- L12 Ni3Fe (Pm-3m), (111) surface, 6.0 Å film: DFT-PBEsol (remark: doubtful) D(E) averaged from about 0.2 eV below to about 0.2 eV above EF 0.984 states/eV per atom, spin polarization near the Fermi level -52.76 %
- Hf2S (P63/mmc), (10-10) surface, 11.7 Å film: DFT-PBE surface formation energy 2.04 J m-2
- SnSiO4 (P2): SevenNet-0+D3(BJ) (machine-learned potential) isotropic shear modulus μ (Hill approximation) 13.49 GPa, E_VRH 34.15 GPa, max. Γ phonon freq. (computed cell) 1036 cm⁻¹, Poisson's ratio from the Hill-averaged bulk and shear moduli 0.266, longitudinal sound velocity vl (polycrystalline) 3.273 km/s, polycrystalline shear wave velocity 1.848 km/s
- AgPS3(010) slab (#12), 6.7 Å film: LAK ionization potential 5.97 eV
- MoHfN2O2 (#12): PBE0@PBE calculated lowest direct band-gap energy E_dir 3.006 eV
- rhombohedral BiFeO3 (R3c), Ti substituting for Fe, 1 in 6: DFT-PBEsol (remark: doubtful: the moment doesn't fit the electron count, so bands are partly filled on this k-mesh) calculated maximum gap around the Fermi energy 0.867 eV, calculated occupied-unoccupied gap 0.000 eV
- ordered Ga0.75Al0.25As0.5P0.5(010) slab (#8), 3.9 Å film: optB88-vdW electron affinity 3.86 eV
- MoP (P63/mmc), (10-10) surface, 5.5 Å film: PET-MAD-S 1.6 (machine-learned potential) surface formation energy 1.59 J m-2
- ReNa2IBr5, nanosheet: DFT-PBE ionization potential 6.16 eV
- Pb3C2Ge(11-20) slab (#156), 8.0 Å film: DFT-PBE surface formation energy 0.49 J m-2
- TaGe2, (0001)-oriented slab, about 9 Å thick, with As for the outermost Ge: WC electron work function 4.52 eV
- ordered Mg0.25Zn0.75F2 (#71): PBEsol+D3(BJ) (remark: doubtful: it includes the strain energy of another functional's geometry) mixing enthalpy with respect to P42/mnm MgF2 and P42/mnm ZnF2 1.612 meV atom⁻¹
- TaMoS2Se2 (#187), As(S) center, 1 in 8: r2SCAN+rVV10 (remark: doubtful: it includes the strain energy of another functional's geometry) substitutional energy 2.47 eV
- AlSc2N3 (#71), neutral V(N) center (site 2 of 2), 30-atom cell, from the pure elements: RPBE (remark: doubtful: it includes the strain energy of another functional's geometry) E_f 3.07 eV
- ordered W0.5Mo0.5Te2 (#51): DFT-r2SCAN (remark: doubtful) hole eff. mass (directional harmonic avg.) 0.594 mₑ
- HfPtS2Se2 (Imm2), Ta substituting for Hf, 1 in 4: DFT-PBE unit-cell edge length a 7.325 angstrom, lattice parameter b 7.506 angstrom, c-axis lattice parameter 9.882 angstrom, mean distance between the dopant and its 6 nearest neighbours 2.556 angstrom, volume change per atom -2.079 %
- GaAl2In9N12 (#157): PET-OMat-S (machine-learned potential) enthalpy of formation -0.19 eV/atom
- La2CeIr9 (R3m): DFT-r2SCAN mixing enthalpy with respect to R-3m LaIr3 and R-3m CeIr3 4.415 meV atom⁻¹
- Janus SnSSe, nanosheet, 4 layers: DFT-HSE06 (remark: doubtful: the run may have ended in a false, metastable or unconverged electronic or spin state) electron affinity 5.56 eV
- ZnNaSb(100) slab (#129), 8.8 Å film: WC ionization potential 3.23 eV
- α-Ga4GeO8 (#12), Al(Ga) center (6-fold site), 1 in 8: DFT-PBEsol substitutional energy -2.95 eV
- ordered In0.5Ga0.5Sb(11-20) slab (#156), 6.7 Å film: PBE+D3 electron affinity 4.31 eV
- ordered W0.5Mo0.5Se2 (#187), neutral V(Se) center (next to 3 Mo), under -1.6% of biaxial strain in the (0001) plane, 24-atom cell, from the pure elements: PBE+D3(BJ) E_f 2.94 eV
- SnHfO4(100) slab (#12), 5.3 Å film: MACE-MPA-0 (machine-learned potential) surface formation energy 1.23 J m-2
- β-SbO2 (C2/c), (001) surface, 9.1 Å film: DFT-PBEsol electron work function 6.35 eV
- As2Se3 (C2/m), neutral Se vacancy (site 3 of 3), 30-atom cell: DFT-HSE06 calculated maximum gap around the Fermi energy 1.066 eV, calculated occupied-unoccupied gap 1.066 eV [experimental value: undoped As2Se3 (amorphous): optical gap = 1.8 eV (bulk glass)]
- ordered Sc0.25In0.25Ga0.25Al0.25N (#10): mBJ calculated VBM–CBM gap 2.92 eV
- Si3C2Ge (I-4m2), (100) surface, 6.5 Å film: DFT-PBEsol electron work function 4.55 eV
- Sr2HfTiO6 (I4/m), (100) surface, 11.2 Å film: RPBE (remark: doubtful: it includes the strain energy of another functional's geometry) surface formation energy 0.83 J m-2
- Hf3CN2 (#164), Pb(Hf) center (site 2 of 3), 16.7% Pb: DFT-r2SCAN D(E) averaged from about 0.4 eV below to about 0.4 eV above EF 0.177 states/eV per atom
- Si3Ge5 (P-43m): revTPSS mean atomic volume 21.9 Å^3/atom
- α-V2O5(010) slab, 5.8 Å film: DFT-HSE06 ionization potential 7.67 eV